formula & case & functional & remark & result \\
\hline
gaseous SiF3(iPr-amd) & name: (N,N'-diisopropylacetamidinato)trifluorosilane & B2GP-PLYP-D3(BJ)//ωB97X-D3(BJ) & not checked against measurements; the ion is at best metastable & vertical detachment energy of the anion 1.26 eV \\
gaseous Cr(CO)4(SMe2) & name: tetracarbonyl(dimethyl sulfide)chromium & B2GP-PLYP-D3(BJ)//ωB97X-D3(BJ) & not checked against measurements; spin-contaminated & vertical detachment energy of the anion 1.21 eV \\
gaseous Cr(C6H6)(CO)2 & name: (benzene)dicarbonylchromium & r²SCAN-D4//ωB97X-D3(BJ) & not checked against measurements & vertical detachment energy of the anion 1.51 eV \\
gaseous Hf(CF3)(NMe2)3 & name: tris(dimethylamido)(trifluoromethyl)hafnium & B2GP-PLYP-D3(BJ)//ωB97X-D3(BJ) & not checked against measurements; the ion is at best metastable & vertical detachment energy of the anion 0.97 eV \\
gaseous Ga(OH)(Me-amd)2 & name: bis(N,N'-dimethylacetamidinato)(hydroxo)gallium & r²SCAN-D4//ωB97X-D3(BJ) & not checked against measurements; the ion is at best metastable & vertical detachment energy of the rearranged negative ion 2.45 eV \\